Computed values

At the PBE level, TaNb4C5 (C2/m) (+3% uniaxial strain along [010]) shows a density of states within about 0.2 eV of the Fermi level of 0.350 states/eV per atom.
At the r2SCAN level, tetragonal Zr2CN (P4/mmm, #123) (uniaxially strained by +3% along [001]) shows a density of states within about 0.2 eV of the Fermi level of 0.245 states/eV per atom, a mean Fermi velocity of 8.338 10⁵ m/s, an energy relative to the unstrained cell of 14.91 meV/atom and a uniaxial stress, positive in tension of 12.11 GPa.